{"compound": "YBi3O2S4", "space_group": "No. 8", "method": "HSE06", "remark": "doubtful: it includes the strain energy of another functional's geometry", "energy of mixing from Bi2OS2 and Y2OS2 in the Ibam structure [meV/atom]": 10.82}